Calculated properties

KAgPaTe3 (Cmcm) by r²SCAN+rVV10 -> mean Bader basin volume (K) 22.2 Å³, mean Bader basin volume (Ag) 22.6 Å³, mean Bader basin volume (Pa) 23.1 Å³, mean Bader basin volume (Te) 43.3 Å³
Ho3FeB7 (Cmcm) by DFT-r2SCAN -> mean Bader basin volume (Ho) 14.2 Å³, mean Bader basin volume (Fe) 10.1 Å³, mean Bader basin volume (B) 10.0 Å³
CaZrNi2As2 (P63/mmc) by DFT-r2SCAN -> mean Bader basin volume (Ca) 13.7 Å³, mean Bader basin volume (Zr) 13.8 Å³, mean Bader basin volume (Ni) 15.9 Å³, mean Bader basin volume (As) 23.0 Å³
CaFe3Ti4O12 (Im-3) by r²SCAN+U -> mean Bader basin volume (Ca) 11.3 Å³, mean Bader basin volume (Fe) 10.0 Å³, mean Bader basin volume (Ti) 6.7 Å³, mean Bader basin volume (O) 11.8 Å³
IrCu6Zn10 (P-31m) by DFT-r2SCAN -> mean Bader basin volume (Ir) 20.3 Å³, mean Bader basin volume (Cu) 12.7 Å³, mean Bader basin volume (Zn) 12.7 Å³
CoNiGa2 (Cmcm) by DFT-r2SCAN -> mean Bader basin volume (Co) 12.0 Å³, mean Bader basin volume (Ni) 12.1 Å³, mean Bader basin volume (Ga) 11.8 Å³
Y12Mn5C15 (P-62m) by DFT-r2SCAN -> mean Bader basin volume (Y) 14.9 Å³, mean Bader basin volume (Mn) 15.2 Å³, mean Bader basin volume (C) 15.3 Å³
ZrTiAl2 (P4/mmm) by DFT-r2SCAN -> mean Bader basin volume (Zr) 17.3 Å³, mean Bader basin volume (Ti) 13.4 Å³, mean Bader basin volume (Al) 20.2 Å³